First-principles data

optB88-vdW//rev-vdW-DF2 run on reaction MoCp(CO)2(NO)* → MoCp(CO)(NO)* + CO* on Mo(110) precovered with 11.4 O per nm², surface cell area 1.75 nm² (remark: the same calculation in rev-vdW-DF2 missed its lab check on clean surfaces' barriers; the layer rearranges into a higher form than its reference, and a lower one may exist; the layer has a lower arrangement that the search missed; the barrier may be too high, as the path starts above the reactants' lowest state) finished: intrinsic activation energy of the surface step, from the adsorbed reactant = 1.21 eV, reverse barrier referenced to the products adsorbed separately = 1.76 eV
rev-vdW-DF2 run on the reaction BN* → B* + N* on Al/Rh-terminated RhAl(110) (remark: this method missed its lab check) finished: intrinsic activation energy of the surface step, from the adsorbed reactant = 1.79 eV
optB88-vdW//rev-vdW-DF2 run on loss of one O atom from adsorbed HCOOH to the Cu(111) surface, leaving CHOH* and O* (remark: the same calculation in rev-vdW-DF2 missed its lab check) finished: intrinsic activation energy of the surface step, from the adsorbed reactant = 1.86 eV, transition-state energy relative to the gas-phase reactant = 1.39 eV
optB88-vdW//rev-vdW-DF2 run on reaction cod* → cyclo[CH2CH2CHCHCH2CHCHCH]* + H* on Rh(111), cod: 1,5-cyclooctadiene (remark: the same calculation in rev-vdW-DF2 missed its lab check) finished: intrinsic activation energy of the surface step, from the adsorbed reactant = 0.31 eV, transition-state energy relative to the gas-phase reactant = -1.64 eV
optB88-vdW//rev-vdW-DF2 run on reaction Ru(EtCp)2* → Ru(EtCp)* + (EtCp)* on Ru(0001) precovered with 5.0 O per nm², surface cell area 1.59 nm² (remark: the same calculation in rev-vdW-DF2 missed its lab check on clean surfaces' barriers; a lower path, on which other bonds change too, may exist; the path may rise further; only an estimate, as no saddle converged) finished: intrinsic activation energy of the surface step, from the adsorbed reactant = 1.74 eV
RPBE//rev-vdW-DF2 run on MoOCl4(ads) → MoCl4(ads) + O(ads) on hexagonal MoSi2(10-11) (Si termination) (remark: it probably has a faster way to split; only an estimate, as no saddle converged; further bonds break past the saddle) finished: intrinsic activation energy of the surface step, from the adsorbed reactant = 0.56 eV, transition-state energy relative to the gas-phase reactant = -0.83 eV
optB88-vdW//rev-vdW-DF2 run on IrF6* → IrF5* + F* on Ir(111) precovered with 9.7 F/nm², surface cell area 1.03 nm² (remark: the same calculation in rev-vdW-DF2 missed its lab check on clean surfaces' barriers) finished: intrinsic activation energy of the surface step, from the adsorbed reactant = 0.54 eV, transition-state energy relative to the gas-phase reactant = -1.87 eV, TS energy shift, covered minus clean surface, gas-referenced = 0.47 eV
rev-vdW-DF2 run on the reaction HF* → F* + H* on Si-terminated tetragonal WSi2(112) (remark: this method missed its lab check) finished: intrinsic activation energy of the surface step, from the adsorbed reactant = 0.34 eV, transition-state energy relative to the gas-phase reactant = 0.08 eV